Simulation summary

Calculations on β-Ga₂O₃ (space group C2/m) doped with 9.5×10²⁰ cm⁻³ Ta substituting for 2.5% of the Ga (charge-neutral periodic doping, site bonded to 6 oxygen atoms, cell fixed to the undoped r2SCAN lattice, dopant site symmetry m, no spin-orbit interaction) with LAK on r2SCAN geometries (remark: the same calculation in HSE06 missed its lab check) yield an optical effective mass along a of the undoped host in the rigid-band approximation at the same electron concentration of 0.436 m_e, a m_opt,b of the pristine host under rigid-band electron doping to the same carrier concentration of 0.425 m_e and a conductivity effective mass normal to a and b for the undoped host with rigid bands filled to the same electron concentration of 0.419 m_e.